TiPtSi [Pnma, no. 62], +2% biaxial strain parallel to (010), zero out-of-plane strain
functional: RPBE
theoretical E$_{g}$: 0.00 eV

SnSi11 [Cm], -1.5% biaxial strain in the (001) plane
functional: DFT (PBEsol)
theoretical E$_{g}$: 0.00 eV